Computed values

With r2SCAN on RPBE geometries, we obtain for the edge-character basal-slip ⟨a⟩ dislocation in Co [P6_3/mmc, hexagonal] (b = 1/3⟨11-20⟩, line direction ⟨1-100⟩, slip plane (0001), dislocation dipole array with core separation 22 Å) (remark: not checked against measurements; this method wrongly puts fcc cobalt below hcp) a total dislocation energy per unit length, core plus elastic of 0.664 eV/Å.
Calculations on the threading dislocation with b = 1/3⟨11-23⟩ (mixed type) in InN [P6_3mc, hexagonal] (1/3⟨11-23⟩(1-100) slip system, dislocation line along [0001], lowest-energy core configuration found, dipole supercell with cores 19 Å apart) with LAK on r2SCAN geometries (remark: not checked against measurements; the cell has little or no gap, so it may not be converged; the lowest core is split in two, so its energy depends on the cell) yield a mean line energy of two dissimilar cores, including core and elastic contributions of 2.603 eV/Å.
Calculations on the 30° Shockley partial dislocation on the basal plane in AlN [P6_3mc, hexagonal] (Burgers vector 1/3⟨1-100⟩, line along ⟨11-20⟩, glide plane (0001), core structure: Al core: glide set, with its core atoms paired along the line; N core: glide set, unreconstructed, dipole array with cores 14 Å apart) with HSE06 on r2SCAN geometries (remark: not checked against measurements; the cell has little or no gap, so it may not be converged) yield a total energy per unit length of dislocation line, E_core + Eel + ESF, Al/N core average of 1.028 eV/Å.
With HSE06 on r2SCAN geometries, we obtain for the Frank partial bounding an intrinsic stacking fault in ZnSe [F-43m, cubic] (b = 1/3⟨111⟩, line direction ⟨110⟩, stacking fault on (111), lowest-energy core structure found, dislocation dipole array with core separation 17 Å) (remark: not checked against measurements; a split core, whose energy depends on the cell) a total energy per unit length of dislocation line, E_core + Eel + ESF, Se/Zn core average of 0.834 eV/Å.